According to r²SCAN+rVV10, a single Mo adatom on Ru(0001) with Mg in a quarter of its top layer (remark: not checked against measurements; the slab's magnetism may be an artefact; the added element's arrangement is assumed) has an E_d (hopping, easiest direction) of 2.418 eV and an energy barrier for the exchange mechanism with a surface atom of 2.632 eV.
According to r²SCAN-D4//ωB97X-D3(BJ), the reaction SiClBrI(g) + e⁻ → SiClI⁺(g) + Br⁻(g) + e⁻ (remark: not checked against measurements) has a thermodynamic threshold (T = 0 K) of 8.04 eV.
At the ωB97M-V//r²SCAN+rVV10 level, the reaction LaCl3* + PEt3(g) → LaCl3(PEt3)* at a top La atom (originally bonded to 6 O) on clean hexagonal La2O3(0001) surface (lateral cell area of 1.20 nm²) (remark: not checked against measurements; a state may be metastable) shows an energy change on ligand uptake of -0.61 eV.
At the transition-state theory on ωB97M(2)//PBE0-D3(BJ) level, the gas-phase reaction SiEtCl3 → SiHCl3 + C2H4 (remark: not checked against measurements) shows a log10 of the high-pressure-limit unimolecular rate constant k∞ in s⁻¹ at 200 °C of -27.3, a log10 of the high-pressure-limit unimolecular rate constant k∞ in s⁻¹ at 300 °C of -20.3 and a log10 of the high-pressure-limit unimolecular rate constant k∞ in s⁻¹ at 400 °C of -15.4.
According to r²SCAN+rVV10, Hf0.5Zr0.5O2 (polar orthorhombic Pca2₁) doped with Gd on 6.25% of the cation sublattice and charge-balanced by vacancies on 1.56% of O sites (polar-phase (001) in-plane lattice, ε_∥ = -2%, this phase in its lowest-energy epitaxial orientation, single quasirandom Hf15Zr15Gd2O63 supercell) has an effective coordination number of gadolinium of 6.4, a mean interatomic distance from Gd to its bonded neighbors of 2.292 Å, an effective coordination number of hafnium of 6.7, a mean interatomic distance from Hf to its bonded neighbors of 2.129 Å, an effective coordination number of zirconium of 6.6 and a mean interatomic distance from Zr to its bonded neighbors of 2.139 Å.
According to r²SCAN+rVV10, P21/c ZrO2 co-doped with 3.12% Gd on the cation sublattice and 1.56% F on the anion sublattice (cell and ions relaxed to zero stress, single Zr31GdO63F SQS cell) has a tr(ε^S)/3 (static, relative) of 19.7, a lowest principal static dielectric constant at constant strain of 16.1, an intermediate principal value of the clamped static dielectric tensor of 20.7 and a largest eigenvalue of the static dielectric tensor at fixed strain of 22.1.
According to DFT-r2SCAN, C on O's site next to Ge on Ga's site in β-Ga2O3 [C2/m] (charge -1, on the O site with 4 Ga at 1.87 to 2.07 Å and the Ga site with 4 O at 1.84 to 1.87 Å) has a Bader atomic charge at a single Ga site (distance to defect centre: 3.2 Å) of 1.91 e and an average net Bader charge of 3 oxygen atoms at a distance of 3.5 Å from the defect centre of -1.31 e.
According to DFT-r2SCAN, a Zn atom (bonded to 4 O; 2.59 Å from the defect) at interstitial H (charge -1; as H on metal; nearest metals In at 1.8 Å, Zn at 2.3 Å, Zn at 2.6 Å, Zn at 2.7 Å and In at 3.2 Å) in a-In-Zn-O (cation ratio In:Zn = 1:1) (remark: such values missed their lab check; a learned potential made the glass; usually not the lowest form at this charge) has an electric quadrupole interaction constant C_Q(⁶⁷Zn) of -20.1 MHz and an asymmetry η_Q of the quadrupole coupling tensor of 0.76.
At the DFT-PBEsol level, Hf0.5Zr0.5O2 in the orthorhombic Pbcn structure with 12.5% In and 12.5% Nb substitution on the cation sublattice (cell and ions relaxed to zero stress, single Hf12Zr12In4Nb4O64 SQS cell) (remark: not checked against measurements) shows a shortest pseudocubic lattice parameter of 4.919 Å, an intermediate pseudo-cubic cell parameter of 5.195 Å and a maximum pseudocubic lattice parameter of 5.720 Å.
According to RPBE on r²SCAN geometries, slip by [001] on (110) in NiAl [Pm-3m] (under 2% compressive biaxial strain in the plane) (remark: not checked against measurements) has an unstable stacking-fault energy, also relaxed sideways of 663 mJ/m².
According to DFT-r2SCAN, ZnO:Si (P63mc, [Si] = 2.6×10²¹ cm⁻³, 6.25% of Zn sites) (periodically repeated neutral dopants, lattice constants fixed at the undoped r2SCAN values, no SOC) (remark: not checked against measurements; the Fermi level is uncertain) has an E_F − E_C of 2.295 eV.
At the PBEsol on r²SCAN geometries level, Al on Ru's site at the antiphase boundary on (112) in RuAl [Pm-3m] (with a shift of 1/2[11-1], after sliding sideways from the ideal structure) (remark: not checked against measurements) shows a segregation energy at the site closest to the fault plane (negative = bound) of -0.758 eV.
According to DFT-r2SCAN, an O vacancy with added H near the interface of La-doped HfO2/SiO2 on Si(001) (0.2 Å into the amorphous HfO2 from interface 2, the first interface of SiO2 with HfO2) (remark: one site in one model; the passivant doesn't stay bonded at the defect; includes a wider rearrangement of the stack; its depth differs with its charge; the same calculation in HSE06 missed its lab check) has a +3/+1 trap level above the silicon valence band edge of 0.28 eV.
According to r²SCAN-D4//ωB97X-D3(BJ), the gas-phase dissociative electron attachment e⁻ + Mo(MeCp)(CO) → Mo(CO)⁻ + MeCp (remark: not checked against measurements; a ground state's spin is unsure) has a thermodynamic threshold (T = 0 K) of 3.03 eV.
At the r²SCAN on HSE06 geometries level, substitutional technetium (TcSi) in diamond cubic silicon [Fd-3m, no. 227] (charge 0, spin 1/2, about D2d symmetry, nucleus: Si with 4 Si at 2.35 to 2.36 Å, 3.86 Å from the atom with the most spin, mean of 4 alike) (remark: the isotropic part lacks core polarization) shows a ²⁹Si Fermi contact term of -29.5 MHz and an anisotropic HF interaction constant b for ²⁹Si (defined by A∥ = a + 2b) of -3.41 MHz.
At the r²SCAN+rVV10 level, wurtzite AlN with La on 16.7% of the cation sites, with the dopants filling whole columns along c (stress-free, Al40La8N48 cell, uniform polarization reversal through the layered hexagonal structure) shows an anion switching displacement relative to the cations (mean) of 1.214 Å and an effective anion charge averaged over the switching path of -2.94 e.